stack of Al2O3 on In0.5Ga0.5As(110), interface 2, the lower (110) face of In0.5Ga0.5As against Al2O3 | r2SCAN (remark: one small model of the interface; the alloy is an ordered stand-in; the same calculation in HSE06 missed its lab check) | valence band offset, E_VBM(In0.5Ga0.5As) − E_VBM(a-Al2O3) 2.63 eV | electron barrier height from the In0.5Ga0.5As CBM to the amorphous Al2O3 CBM 1.56 eV
wurtzite AlN with Sc on 27.1% of the cation sites, (0001) film at -1% biaxial strain, one quasi-random Al35Sc13N48 cell, uniform polarization reversal through the layered hexagonal structure | r2SCAN+rVV10 | saddle-point volume per cation site 19.99 Å3 | axial ratio c/a of the saddle-point configuration 1.414 | computed band gap (at the transition state) 2.00 eV